Simulation summary

CsRbTe3 [Cmc21]
functional: vdW-DF-cx
reciprocal of the direction-averaged inverse hole effective mass: 0.547 m_0

Sc4Ga3Ge [Pmm2, No. 25], neutral germanium antisite on the scandium site (Ge_Sc) (next to 6 Ga and 1 Ge), 32 atoms/cell
functional: DFT-LDA
mean density of states in a window of roughly ±0.4 eV centred on E_F: 0.713 states/eV per atom

GaAl3As4 [Cm, No. 8], germanium incorporated on the gallium sublattice (Ge_Ga) (site 1 of 2), 1 of 4 replaced
functional: MGGAC
remark: doubtful: the moment doesn't fit the electron count, so bands are partly filled on this k-mesh
total spin moment m_s of the cell: 0.815 Bohr magnetons
largest atomic spin magnetic moment: 0.119 Bohr magnetons

MgY3O [R-3m, No. 166], cadmium incorporated on the magnesium sublattice (Cd_Mg), 1 of 7 replaced
functional: r2SCAN+SOC
mean density of states in a window of roughly ±0.4 eV centred on E_F: 0.582 states/eV per atom

CrNi7 [P4/mmm, No. 123], vanadium incorporated on the chromium sublattice, 1 of 4 replaced
functional: r²SCAN
remark: doubtful
mean density of states in a window of roughly ±0.4 eV centred on E_F: 1.248 states/eV per atom
spin polarization near E_F: -28.03 %
total spin moment m_s of the cell: 19.39 Bohr magnetons
largest atomic spin magnetic moment: 2.436 Bohr magnetons

TaTi4WRu6 [Imm2]
functional: PET-OMat-S (machine-learned potential)
polycrystalline transverse sound velocity: 2.722 km/s
θ_D^el: 369.6 K

In2O3 [R-3], (11-20) surface, 11.1 Å film
functional: HSE
⟨d_NN⟩: 2.085 Å
film thickness t from the outermost nuclear positions: 10.33 Å
minimum nearest-neighbour distance: 1.993 Å

Ru4Zn2GaGe [P4/mmm, No. 123], silicon incorporated on the germanium sublattice (Si_Ge), 1 of 4 replaced
functional: r2SCAN+D3(BJ)
mean density of states in a window of roughly ±0.4 eV centred on E_F: 0.954 states/eV per atom

Ag2Rh2Pt5 [Imm2]
functional: PET-OMAD-S (machine-learned potential)
bulk modulus B: 229 GPa

Ti6RuCo3Cu2 [P4mm], Ag substituting for Ru, 1 in 4
functional: vdW-DF2
remark: doubtful: it includes the strain energy of another functional's geometry
substitution energy E_sub: 2.28 eV

Ag3SiTe4 [I-42m, No. 121], arsenic incorporated on the silicon sublattice (As_Si), 1 of 5 replaced
functional: vdW-DF2
remark: doubtful: it includes the strain energy of another functional's geometry
substitution energy E_sub: 0.52 eV

AlBP2 [Pmn21], (100) surface, 15.5 Å film
functional: HSE
calculated bandgap: 1.89 eV

Fe4PdNi5 [Pmmm, No. 47], (110) surface, 8.2 Å thick
functional: HSE
mean density of states in a window of roughly ±0.2 eV centred on E_F: 0.273 states/eV per atom
spin polarization near E_F: -20.42 %
largest atomic spin magnetic moment: 3.376 Bohr magnetons

Au4In3Sn3 [P3m1, No. 156], platinum incorporated on the gold sublattice (Pt_Au) (site 4 of 4), 8.33% Pt doping
functional: HSE
mean density of states in a window of roughly ±0.4 eV centred on E_F: 0.307 states/eV per atom

CuNiIrS4 [Imma, No. 74], aluminum incorporated on the iridium sublattice (Al_Ir), 1 of 4 replaced
functional: PET-MAD-S 1.6 (machine-learned potential)
substitution energy E_sub: -1.78 eV

zircon-type lutetium orthovanadate, (100) surface, 10.5 Å thick
functional: HSE
⟨d_NN⟩: 1.779 Å
film thickness t from the outermost nuclear positions: 9.522 Å
minimum nearest-neighbour distance: 1.642 Å